DFT results

We ran r2SCAN on HSE06 geometries on the Zr_In–Oᵢ pair in c-In₂O₃ (charge 0, spin 1/2, on the In site with 6 O at a mean 2.19 Å, about C1 symmetry, nucleus: In with 6 O at 2.10 to 2.23 Å, 2.1 Å from the atom with the most spin) (remark: this charge is never the stable one) and found that its indium-115 quadrupole coupling constant eQV_zz/h is 179 MHz and its net unpaired spin inside the atomic Voronoi polyhedron is -0.005 electrons.